Simulation summary

* a-InGaZnO4 at a low density of 4.75 g/cm³, In atom (bonded to 6 O at 2.12 to 2.45 Å), quenched sample no. 8, free of defects: HSE06 on r2SCAN geometries (remark: such values missed their lab check, which had only other elements; a learned potential made the glass) indium-115 quadrupolar coupling C_Q -105 MHz